{"formula": "MnRh5Au2", "sg": "I4/mmm", "xc": "r²SCAN", "remark": "not the ground state", "average volume per atom [Å3/atom]": 14.6}
{"formula": "Hg3Zn5S7Se", "sg": "P3m1", "xc": "PET-MAD-S 1.6 (machine-learned potential)", "average volume per atom [Å3/atom]": 22.3}
{"formula": "SrBiFeNbO6", "sg": "R3, rhombohedral", "case": "under biaxial strain of -0.75% in the (0001) plane", "xc": "SevenNet-l3i5 (machine-learned potential)", "average volume per atom [Å3/atom]": 13.7}
{"formula": "Ca2MnZnO2SeS", "sg": "P3m1, trigonal", "xc": "GGA-PBEsol", "average volume per atom [Å3/atom]": 18.0}
{"formula": "Mo5Ni4", "sg": "I4/mmm, tetragonal", "xc": "r²SCAN", "average volume per atom [Å3/atom]": 13.3}
{"formula": "Ni2AuAgPb4", "sg": "P2/m, monoclinic", "xc": "r2SCAN+rVV10", "average volume per atom [Å3/atom]": 21.3}
{"formula": "VTaNbN3", "sg": "P3m1, trigonal", "xc": "PET-OMat-S (machine-learned potential)", "average volume per atom [Å3/atom]": 10.3}
{"formula": "stannite Cu2ZnSiTe4", "case": "uniaxially strained by +3% along [110]", "xc": "GGA-PBEsol", "average volume per atom [Å3/atom]": 26.4}